Task: estimate the LAK on r2SCAN geometries result for an O atom (neighbours Zn at 1.92 Å (which has 4 O), Ga at 1.94 Å (4 O), In at 2.24 Å (4 O), In at 2.28 Å (5 O); 3.47 Å from the defect) at an O vacancy holding one H (charge 0; as H on metal; the missing O was bonded to 2 In and 1 Ga; nearest metals In at 2.1 Å, Ga at 2.2 Å, In at 2.4 Å, Zn at 3.8 Å and In at 3.9 Å) in amorphous InGaZnO_x (In/Ga/Zn molar ratio 10/1/1) (remark: a learned potential made the glass; it may ionize in a larger cell; this form is never the stable one in HSE06).
Answer: local s spin magnetization inside the PAW sphere 0.007 electrons and spin-up minus spin-down p occupancy of the atom's PAW sphere 0.066 electrons

Q: What does rev-vdW-DF2 give for SiIN(C(CH3)(NCH(CH3)2))(CH(CH3)2)/CoSi2(110) (Co/Si-terminated)?
A: The d_min(N–Si), adsorbate N to surface Si is 1.94 Å, the d_min(Si–Co), adsorbate Si to surface Co is 2.18 Å, the d_min(Si_ads-Si_surf) is 2.33 Å, the maximum C–C bond distance in the adsorbate is 1.53 Å, the d_max(C-N) within the adsorbate is 1.50 Å and the adsorbate N–Si bond length is 1.83 Å.

Task: estimate the optB88-vdW//rev-vdW-DF2 result for Cu(P(CH3)3)(acac) adsorbed on Al-terminated θ-CuAl2(001) precovered with 5.5 C2H5 per nm² (1.83 nm² cell, acac: acetylacetonate) (remark: the same calculation in rev-vdW-DF2 missed its lab check on clean surfaces; the surface itself rearranges; an adsorbed state may be short-lived; it may split as it lands; a bond is so stretched that an adsorbate may be little more than its pieces; the clean surface was searched harder than the layer; it binds differently on the clean surface).
Answer: adsorption energy difference from the bare surface (positive if weaker) 2.87 eV

Task: estimate the r2SCAN meta-GGA result for an α-In2Se3-type monolayer of Al2SeTe2 (Te-Al-Se-Al-Te from the bottom) (relaxed from a polar start, fourfold metal below and sixfold above) (remark: not checked against measurements).
Answer: E_VBM − E_vac (top side) -5.928 eV and conduction band edge E_c relative to the vacuum level on the upper side -4.434 eV

Task: estimate the PBEsol ΔSCF on r2SCAN geometries result for S on Zn's site in zinc-blende ZnS (space group F-43m) (charge +2, atom: S with 2 S at 1.99 to 2.13 Å, part of the defect) (remark: such values missed their lab check, which had only other elements).
Answer: S 2p binding energy shift with respect to the pristine bulk 2.21 eV

Task: estimate the PBE0-D3(BJ) on r2SCAN+rVV10 geometries result for one H2 molecule in HfAl2O5 in the amorphous state (at one cell's lowest site, centred 2.29 Å from the nearest atom of the undisturbed glass, closest contact H to O 2.01 Å) (remark: not checked against measurements; a learned potential made the glass; for the intact gas, which may also react with the glass).
Answer: incorporation energy E_inc (free-gas reference, negative means bound) 0.26 eV

Task: estimate the result of a mean-field microkinetic model on rev-vdW-DF2 (worse than guessing on published processes) for NiCl2/Al(CH3)3/H2 thermal ALD of NiAl (dosed in that order) on Al-terminated NiAl(100) (doses: 10 Pa for 2 s then 100 Pa for 10 s then 100 Pa for 10 s, with 5 s purges) (remark: this model missed its lab check; growth may be false or begin too cold, as the functionals may put it too far downhill; growth from the precursor alone may be false; saturation is unsure, as dense layers rebuild the surface; self-limited growth, off the film's composition, with solid C favoured; growth may be false, as a reactant would probably just condense; the cycles swing, perhaps falsely, and their mean is taken).
Answer: net areal density of Al atoms added per cycle at 200 °C 0.18 atoms/nm² and net areal density of Ni atoms added per cycle at 200 °C 0.30 atoms/nm²

Task: estimate the HSE06-D3(BJ)//r2SCAN+rVV10 with a CCSD(T) cluster correction result for the reaction N-SiH3* + N2H4 → N-SiH2(NHNH2)* + H2 (co-reactant's ligand exchange; following N-H* + SiH3(NiPr2) → N-SiH3* + HNiPr2; the grafted Si is bonded to one NH of the surface) on β-Si3N4(0001) with 6.0 NH2 and 6.0 NH per nm² (1.50 nm² cell) (remark: not checked against measurements).
Answer: E_ads before reaction (negative = bound) -0.42 eV, overall reaction energy ΔE (isolated reactants → isolated products) -0.40 eV, pre-desorption reaction energy E_rxn (vs. separated reactants) -0.47 eV and desorption energy of the gas-phase product 0.07 eV

Q: What does r2SCAN meta-GGA give for hexagonal molybdenum phosphide (MoP) (space group P-6m2) (WC-type structure, in shear on (10-10) along [-12-10], other stresses relaxed)?
A: The strain perpendicular to the slip plane at a shear strain of 1.4% is 0.0 %, the strain perpendicular to the slip plane at a shear strain of 3.5% is 0.1 %, the strain perpendicular to the slip plane at a shear strain of 7% is 0.4 %, the strain perpendicular to the slip plane at a shear strain of 10.5% is 0.9 %, the strain perpendicular to the slip plane at a shear strain of 14% is 1.6 % and the strain perpendicular to the slip plane at a shear strain of 17.5% is 2.3 %.

Task: estimate the rev-vdW-DF2 result for Al-terminated γ-TiAl(110) slab with F in a subsurface interstitial position (indices of the four-atom cell, the most weakly bound atom of an adsorbed layer of 4.4 F atoms/nm² (3 per cell), with the others left on the surface, most stable site up to 2.15 Å deep).
Answer: z(F) − z(top atoms of clean surface) -2.48 Å, F–Al nearest-neighbour distance 1.82 Å, F–Ti nearest-neighbour distance 2.16 Å, distance between F and its nearest F neighbour in the adsorbed layer 2.64 Å and Bader charge of the fluorine atom -0.98 e

Q: What does HSE06-D3(BJ)//r2SCAN+rVV10 give for the etch step (*O)Si(OH)3 + H2O(g) + H2O(g) → *OH + H2O(g) + Si(OH)4(g) (H2O breaking the last Si-O back bond, with a second H2O as the proton's relay; once the site has reacted with 2 H2O) on amorphous SiO2 with a surface concentration of 1.4 free –OH sites/nm² (at the Si that starts bonded to O at 1.62, O at 1.63, O at 1.63 and O at 1.64 Å, whose 1.64 Å bond breaks, 1.45 nm² cell) (remark: one patch of a glass that a learned potential made; one site of one small amorphous model; the surface is metastable, as it has a lower form)?
A: The computed HOMO–LUMO gap of the thin slab before the step, including surface states is 7.07 eV, the vacuum-referenced highest occupied eigenvalue of the slab prior to the step is -9.01 eV, the E_LUMO (slab, before reaction, vs. vacuum) is -1.94 eV, the computed band gap E_g of the thin slab after reaction (surface states included, any gas-phase product removed) is 7.13 eV, the vacuum-referenced energy of the slab's highest occupied state after reaction and desorption of any volatile product is -8.96 eV and the position of the slab's lowest empty electronic level after the step and loss of any gaseous product (vacuum level set to zero) is -1.84 eV.

Q: What does r2SCAN+rVV10 give for a wurtzite Al0.67Sc0.33N(0001) film sandwiched between two Pt(111) electrodes under short-circuit boundary conditions (8 cation planes thick, ordered alloy with zigzag chains of the rarer cation, fcc Pt strained to fit the film, abrupt single-domain model, with 1 N removed and 1 O added for each outermost cation at its top interface, polarized away from the top interface, at the interface that the polarization points away from) (remark: not checked against measurements)?
A: The areal number density of film Sc to electrode Pt contacts is 10.9 per nm², the shortest Sc(film)–Pt(electrode) distance is 2.62 Å and the average Sc(film)–Pt(electrode) contact distance is 3.15 Å.